Calculated properties

Within r²SCAN + T-matrix and Boltzmann transport, Mn on C's site in 4H-SiC in P63mc (4H polytype, quasi-cubic (k) C site, charge +2, 3 unpaired electrons, Mn relaxed off the site, like an interstitial beside a vacancy, no free-carrier scattering, averaged over directions) (remark: this method missed its lab check on dopants that give free carriers; the defect's scattering is probably a little low; leaves out scattering by the defect's spin or reorientation; rough, as it's largely extrapolated to long waves) is found to have a lattice thermal conductivity at 300 K (1e21 defects/cm³) of 56.6 W/(m K).
Sn(OH)3–OSn(OH)3 + H3O⁺(aq) (Sn–O acid hydrolysis, SnO2 cluster model) (hydrolysis reaction, 6 additional explicit waters, etchant concentration 1 mol/L) was studied in ωB97M-V/C-PCM//B3LYP-D4 (remark: this method missed its lab check; the metal has fewer neighbors than in many solids, so may react far more easily than its film; the metal may hold too few waters; ωB97M-V's barriers on metals are below measured ones; forms with a further bridge, which can be much lower, were left out), where its Gibbs energy barrier at 25 °C (largest rise from the reactants or any minimum reached first) equals 49.8 kJ/mol and its log10 of the Eyring rate per bond in s⁻¹ (25 °C, 1 mol/L of etchant) equals 4.1.
the gas-phase reaction HfCl3(O2CH) → HfHCl3 + CO2 was studied in PBE0-D3(BJ), where its magnitude of the transition state's imaginary frequency equals 262 cm-1, its C-H distance in the transition state (breaking bond) equals 1.845 Å, its Hf-O distance in the transition state (breaking bond) equals 3.799 Å and its Hf-H distance in the transition state (forming bond) equals 1.876 Å.
the reaction AlCl3* + ScCl3* → AlCl4* + ScCl2* on Al/Sc-terminated Al3Sc(111) was studied in harmonic transition-state theory on rev-vdW-DF2 (remark: this method missed its lab check on barriers; only an estimate, as no saddle converged; further bonds break past the saddle), where its log10 of the forward rate constant in s⁻¹ (200 °C, per site at unit coverages) equals -0.9, its log10 of the forward rate constant in s⁻¹ (300 °C, per site at unit coverages) equals 1.5 and its log10 of the forward rate constant in s⁻¹ (400 °C, per site at unit coverages) equals 3.3.